Computed values

a SnSr₅Se₆(010) slab (C2/m, #12) (19.6 Å thin film) was studied in DFT-HSE06, where its theoretical E_g equals 2.29 eV.
Lutetium at the yttrium position in CoY₂S₂Te₂O₁₄ (P1̄, #2) (1 out of 4) was studied in DFT-r2SCAN, where its unit-cell edge length a equals 5.247 angstrom, its unit-cell parameter b equals 7.789 angstrom, its lattice parameter c equals 8.061 angstrom, its mean dopant–neighbour distance over the 8 closest atoms equals 2.350 angstrom and its per-atom volume change ΔV/V_0 equals -0.697 %.
Within optPBE-vdW, phosphorus at the sulfur position (next to 2 Hg and 4 Mg) in ordered Mg₀.₇₅Hg₀.₂₅S (Cmmm, #65) (1 out of 16) (remark: doubtful: it includes the strain energy of another functional's geometry) is found to have a substitution energy E_sub of 2.41 eV.
Within BEEF-vdW, W₂NbS₄Te₂ (Cm, #8) is found to have a DOS within ~0.2 eV of E_F of 0.393 states/eV per atom.
Within DFT-HSE06, Ba4SbTe2Cl (I4/mmm) is found to have a theoretical E_g of 1.22 eV.
Within DFT-PBEsol, Sn2SSe2Te (Imm2) is found to have an average volume per atom of 27.0 Å³/atom.
A neutral Pt-on-Rh antisite in La3Rh2PtSn3 (P31m) (27-atom cell) was studied in DFT-PBEsol, where its DOS within ~0.4 eV of E_F equals 0.477 states/eV per atom.
MoZrHfO₆ (Cm, #8) was studied in MS0, where its max. atomic spin moment m_s equals 1.759 μ_B.
Within DFT-r2SCAN, a two-dimensional crystal of PbHfS₂Te₂ is found to have a theoretical E_g of 0.00 eV.
Within r2SCAN+rVV10, a Cr₄W₃V(110) slab (P4/mmm, #123) (8.4 Å thin film) is found to have a γ_surf of 3.81 J m⁻².
Within DFT-HSE06, the (0001) surface of MnNi3 (R-3m) (16.2 Å film) is found to have a DOS within ~0.2 eV of E_F of 0.315 states/eV per atom, a spin polarization near the Fermi level of -45.07 % and a max. atomic spin moment m_s of 4.101 μ_B.
A thin film exposing the (100) face of AlSc₂N₃ (around 11 Å thick, {211} surface in the parent cubic setting, substitutional Ga on the outermost Sc sites) was studied in DFT-PBEsol, where its average nearest-neighbor distance equals 1.995 angstrom, its out-of-plane distance between the outermost atoms equals 9.180 angstrom and its distance from a substituted site to the nearest host atom in the film equals 1.914 angstrom.
A neutral hafnium vacancy in Ta₃HfSi₂ (Fmm2, #42) (36-atom supercell) was studied in HSE12s, where its DOS within ~0.4 eV of E_F equals 0.456 states/eV per atom.
SrFe2NAs (Cmcm) was studied in DFT-HSE06, where its theoretical E_g equals 0.00 eV.
Within DFT-HSE06, a neutral calcium vacancy in Al₂Au₄ScCa (R3̄m, #166) (supercell size: 32 atoms, reference: pure elements) (remark: doubtful: it includes the strain energy of another functional's geometry) is found to have an E_f of 2.50 eV.
Within DFT-PBEsol, antimony at the iron position in α′-FeCo (1 out of 16) is found to have a substitution energy E_sub of 0.60 eV.
A neutral In vacancy (site 4 of 4) in In4GaAl2N7 (Cm) (28-atom cell, from the pure elements) was studied in DFT-PBEsol, where its E_f equals 6.15 eV.
When bulk GaN (P63mc) is measured, the band gap is 3.39 eV (300 K). Within GW (G₀W₀@r2SCAN), a rocksalt gallium nitride(110) slab (Fm3̄m, #225) (13.4 Å thin film) is found to have a theoretical direct band gap of 1.218 eV.
W₃NbS₅Se₃ (P3m1, #156) was studied in HSE06+D3(BJ), where its DOS within ~0.4 eV of E_F equals 0.155 states/eV per atom.
Er₂Mg (I4/mmm, #139) was studied in DFT-HSE06, where its theoretical E_g equals 0.00 eV.
a Ru₂Ta(101) slab (I4₁/amd, #141) (7.6 Å thin film) was studied in HSEsol, where its E_vac − E_F equals 4.47 eV.
a 2H delafossite silver aluminate(101̄0) slab (12.5 Å thin film) was studied in HISS, where its EA equals 3.05 eV.
Within PET-OMat-S (machine-learned potential), tellurium at the selenium position (3-fold site) in Chevrel-phase Mo₃Se₄ (1 out of 16) is found to have a substitution energy E_sub of 0.49 eV.
Within vdW-DF, a Zn₄Cr(110) slab (I4/m, #87) (12.6 Å thin film) (remark: doubtful: it includes the strain energy of another functional's geometry) is found to have a γ_surf of 1.13 J m⁻².
Silver at the rhodium position (site 2 of 3) in Rh₄ScLa₂Si₃ (C222, #21) (1 out of 12) was studied in DFT-r2SCAN, where its DOS within ~0.4 eV of E_F equals 0.592 states/eV per atom.
SnSr₄BaS₆ (C2/m, #12) was studied in DFT-PBEsol (remark: doubtful), where its m_h* (harmonic average over directions) equals 1.017 m_0.
a ZnRh₃La₂(101̄0) slab (P6₃/mmc, #194) (4.8 Å thin film) was studied in DFT-PBEsol, where its E_vac − E_F equals 2.78 eV.
The (010) surface of Zr5TiZn6 (Cmmm) (6.9 Å film) was studied in HSE12, where its theoretical E_g equals 0.00 eV.
an In₂PdPt₂Zr₃Mg(010) slab (Amm2, #38) (19.6 Å thin film) was studied in DFT-r2SCAN, where its theoretical E_g equals 0.00 eV.
Within PET-OMat-S (machine-learned potential), beryllium at the silicon position in C40 chromium disilicide (1 out of 18) is found to have a substitution energy E_sub of -0.27 eV.
Within optB86b-vdW, a SnIrLa(101̄0) slab (P6̄2m, #189) (19.3 Å thin film) is found to have a theoretical E_g of 0.00 eV.
Yttrium at the tantalum position in L12 Rh₃Ta (1 out of 8) was studied in optB88-vdW, where its DOS within ~0.4 eV of E_F equals 0.657 states/eV per atom.